aqueous GeH(GeH<sub>3</sub>)(OH)–H + F⁻ reaction (Ge–H scission, cluster model of germanium), extra explicit waters: 3, etchant: 1 M, mechanism: associative, path: alternative to the lowest found by ωB97M-V/SMD//B3LYP-D4 (remark: this method missed its lab check; ωB97M-V's barriers for Ge and SiGe are far above those from measured etch rates) → activation free energy at 25 °C (largest rise from the reactants or any earlier minimum) 154.3 kJ mol⁻¹
thiophene adsorbed on bare Ge(100), with buckled dimers (p(2×2)), adsorbed as the whole molecule, 0.78 per square nanometre by rev-vdW-DF2//r2SCAN+rVV10 (remark: the same calculation in r2SCAN+rVV10 missed its lab check) → ΔE<sub>ads</sub> (negative means binding) -0.79 eV
bare Ru(0001), bis(2,4-dimethylpentadienyl)ruthenium adsorbed on a full inhibitor layer of bis(dimethylamino)dimethylsilane (bound by SiMe2(NMe2)2 → SiC6H17N2* + ½ H2; 1.9 per nm²), 1.57 nm² cell by transition-state theory on r2SCAN+rVV10 (remark: not checked against measurements; with estimated vibrations) → Arrhenius activation energy of molecular desorption at 250 °C 0.68 eV, log10 of the pre-exponential factor for molecular desorption in s⁻¹ at 250 °C 18.9, base-10 logarithm of the rate constant for desorption of the intact molecule in s⁻¹ at 150 °C 10.8, base-10 logarithm of the rate constant for desorption of the intact molecule in s⁻¹ at 250 °C 12.4
the aqueous equilibrium [Ru(NH3)5(H2O)]³⁺ ⇌ [Ru(NH3)5(OH)]²⁺ + H⁺ by PBE0-D3(BJ)/SMD//B3LYP-D4 with 12 explicit outer waters (remark: the same calculation in ωB97M-V/SMD missed its lab check; the method's mean absolute error on like measurements is 2.2 log units) → acidity constant pK_a at 25 °C -0.2
a shorted capacitor of polar (Pca21) ZrO2 (001) between VO2-ended SrVO3(001) electrodes, 8 cation planes thick, cubic perovskite SrVO3 strained to fit the film, abrupt single-domain model, polarization counted from cubic fluorite, at the interface that the polarization points away from by r2SCAN+rVV10 (remark: not checked against measurements; the electrode is strained by up to 6.3%; an electrode reconstructed) → area-normalised count of contacts from film zirconium to electrode vanadium 30.0 per nm², shortest Zr(film)–V(electrode) distance 3.17 Å, mean interfacial bond length between film Zr and electrode V 3.38 Å
intermediate in the aqueous cleavage of the Al-F bond of AlF2(H2O)3-F by HF, 3 further explicit waters, etchant at 1 mol/L, a path on which the metal first binds the new group; at this point: with the bond whole and a new group other than water on the metal by B3LYP-D4/C-PCM → Al–F distance to the leaving group 1.744 Å
amorphous Ta<sub>2</sub>O<sub>5</sub> with 4.7 OH groups per square nanometer, reaction O-H* + AlMe2Cl → O-AlMeCl* + CH4 (first ligand exchange), 1.27 nm² surface cell by r2SCAN+rVV10 (remark: one patch of a glass that a learned potential made) → d(H–C) at the TS (bond formed) 1.43 Å, d(Al–O) at the TS (bond formed) 1.81 Å, d(O–H) at the TS (bond cleaved) 1.22 Å, d(Al–C) at the TS (bond cleaved) 2.09 Å, lower bound on the TS imaginary frequency 1012 cm-1
gas-phase abstraction Pt(MeCp)(CH3)3 + Cl → Pt(MeCp)(CH2)(CH3)2 + HCl by r2SCAN-D4//ωB97X-D3(BJ) (remark: the same calculation in ωB97M-V missed its lab check on transition metals' reaction enthalpies) → ΔH<sub>rxn</sub> at 298 K -33.4 kJ mol⁻¹
amorphous Ga-Zn mixed oxide with a molar Ga-to-Zn ratio of 1:1, Ga atom (neighbours O at 1.83, 1.88 and 1.90 Å; H at 1.61 Å; nearest metal Zn at 2.86 Å; 1.61 Å from the defect) at an O vacancy holding one H (charge 0; as H on metal; the missing O was bonded to 2 Ga and 2 Zn; nearest metals Ga at 1.8 Å, Ga at 1.8 Å, Zn at 2.3 Å, Zn at 2.3 Å and Zn at 3.5 Å) by r2SCAN meta-GGA (remark: a learned potential made the glass; this form is never the stable one in HSE06) → s-channel spin population in the atom's projector augmented-wave sphere -0.001 electrons, p-orbital spin population in the atom's PAW sphere 0.008 electrons, on-site d spin population (PAW sphere) 0.005 electrons
*Al(CH<sub>3</sub>)<sub>2</sub>F → *Al(CH<sub>3</sub>)<sub>2</sub> + *F over Mo(110) by harmonic transition-state theory on r2SCAN+rVV10//rev-vdW-DF2 (remark: the same calculation in rev-vdW-DF2 missed its lab check on barriers) → log₁₀(k_−1/s⁻¹), reverse step, per site with θ = 1 for each reacting adsorbate, T = 300 °C 11.2, log10 of the reactive sticking coefficient at 300 °C 0.0
Rh(acac)(cod) adsorbed on Rh(111) precovered with 10.2 H per nm², 1.57 nm² cell, acac: acetylacetonate, cod: 1,5-cyclooctadiene by optB88-vdW//rev-vdW-DF2 (remark: the same calculation in rev-vdW-DF2 missed its lab check on clean surfaces) → binding energy to the surface (negative if bound) -2.42 eV, change in adsorbate binding energy from the clean surface (positive = weakened, negative = strengthened) 0.32 eV
β-Ga<sub>2</sub>O<sub>3</sub>, P<sub>O</sub> defect, three-coordinate oxygen site (two Ga_tet neighbors), defect charge -1, P relaxed off-center, electron–phonon scattering not included, isotropic average by r2SCAN + T-matrix and Boltzmann transport (remark: this method missed its lab check on dopants that give free carriers; the defect's scattering is probably a little low) → phononic thermal conductivity at 300 K with 1 × 10¹⁷ defects per cubic centimeter 18.7 W m⁻¹ K⁻¹, 300 K lattice thermal conductivity at a defect density of 1E18 cm-3 18.7 W m⁻¹ K⁻¹, κ<sub>L</sub> at 300 K with 1 × 10¹⁹ defects/cm³ 18.0 W m⁻¹ K⁻¹, k<sub>ph</sub> (300 K, defect conc. 1e20 cm⁻³) 14.3 W m⁻¹ K⁻¹, κ<sub>L</sub> at 300 K with 1 × 10²¹ defects/cm³ 7.42 W m⁻¹ K⁻¹